First-principles data

Compound, Case, Functional, Remark, Calculated energy gap between the highest occupied and lowest unoccupied bands of the doped cell on the k-point mesh [eV]
InAlP2 (P-4m2) at a substitutional C doping level of 1.4×10²¹/cm³ (12.5% of In positions), "ordered alloy host, neutral dopants in a periodic supercell, lattice fixed at undoped r2SCAN values, C_s site, without spin-orbit coupling", r²SCAN, "not checked against measurements; another form is close in energy, and other methods may prefer it; other states lie between the host-like edges", 0.597
"F-substituted GaN (P63mc, N-site dopant fraction 2.78%, dopant concentration 1.2×10²¹ cm⁻³)", "periodic array of neutral dopants, undoped r2SCAN lattice, site symmetry m, no SOC", HSE06 on r2SCAN geometries, "not checked against measurements; another form is close in energy, and other methods may prefer it", 1.994
"AlN:Se (P6_3mc, N_Se = 6.7×10²⁰ cm⁻³, substitutional on 1.39% of the N sublattice)", "periodic array of neutral dopants, undoped r2SCAN lattice, site symmetry m, no SOC", LAK on r2SCAN geometries, not checked against measurements; other states lie between the host-like edges, 1.268
Ia-3 phase of In2O3 with sulfur incorporated at 2.08% of its oxygen sites (9.5×10²⁰ dopants per cm³), "neutral dopants in a periodic supercell, undoped r2SCAN lattice parameters, without SOC", TASK on r2SCAN geometries, not checked against measurements; other states lie between the host-like edges, 2.279
gallium-doped ZnSe (F-43m) with a dopant concentration of 3.4×10²⁰ atoms/cm³ (1.56% of the zinc replaced), "neutral dopants in a periodic supercell, undoped r2SCAN lattice parameters, without SOC", TASK on r2SCAN geometries, not checked against measurements; a negative gap means that bands overlap; its carriers are neither clearly free nor bound, -0.141
carbon-doped AlAs (F-43m) with a dopant concentration of 3.4×10²⁰ atoms/cm³ (1.56% of the aluminum replaced), "neutral dopants in a periodic supercell, undoped r2SCAN lattice parameters, without SOC", TASK on r2SCAN geometries, not checked against measurements; other states lie between the host-like edges, 0.021
3C-SiC (F-43m) at a substitutional Pb doping level of 7.6×10²⁰/cm³ (1.56% of C sites), "neutral dopants in a periodic supercell, undoped r2SCAN lattice parameters, without SOC", r²SCAN, not checked against measurements; other states lie between the host-like edges, 0.291
"1.56 at.% Mg-substituted Si (Fd-3m, impurity density 7.7×10²⁰ cm⁻³)", "neutral dopants in a periodic supercell, undoped r2SCAN lattice parameters, without SOC", HSE06 on r2SCAN geometries, not checked against measurements; a negative gap means that bands overlap; its carriers are neither clearly free nor bound, -0.299
2H-phase MoS2 (P63/mmc) with 4.17% Fe-for-Mo substitution (dopant concentration 7.7×10²⁰ cm⁻³), "bulk layered crystal, periodic neutral dopants, undoped r2SCAN+rVV10 lattice, site symmetry mm2, no SOC", TASK on r2SCAN+rVV10 geometries, "not checked against measurements; another form is close in energy, and other methods may prefer it; other states lie between the host-like edges", 0.254